compound  system  method  result
rock-salt ZnO co-doped with 8.33 at.% Li and 8.33 at.% B (cation basis)  stress-free, one quasi-random Zn40Li4B4O48 cell  r2SCAN+rVV10  mean Bader net atomic charge on zinc 1.33 e; mean Bader net atomic charge on boron 2.41 e; mean Bader net atomic charge on lithium 0.90 e; mean Bader net atomic charge on oxygen -1.39 e
Li-doped zincblende Zn₀.₆₇Mg₀.₃₃O (4.17% cation substitution) with charge-compensating vacancies on 2.08% of the O sites  stress-free, one quasi-random Zn30Mg16Li2O47 cell  r2SCAN+rVV10  mean Bader net atomic charge on zinc 1.26 e; mean Bader net atomic charge on magnesium 1.73 e; mean Bader net atomic charge on lithium 0.89 e; mean Bader net atomic charge on oxygen -1.43 e